Calculated properties

Crystal, System, Theory, Remark, Vertical charge transition level above the Al0.25Ga0.75N VBM (charge +2 → +1) [eV], Franck-Condon relaxation energy in charge state +1 after the vertical transition from +2 [eV], Mass-weighted structural difference between the equilibrium geometries in charge states +2 and +1 [amu^½ Å]
Al_Si near the SiO2/Al0.25Ga0.75N polar-face interfaces, "5.7 Å inside the a-SiO2 layer, measured from interface 2 with the N-face (000-1) of Al0.25Ga0.75N, site bonded to 4 O atoms", HSE06, one site in one model; a metastable level; includes a wider rearrangement of the stack; involves a charge at which the stack's own anions bond to each other; not converged with the cell's size; this method missed its lab check; includes rebonding, 2.62, 1.89, 11.7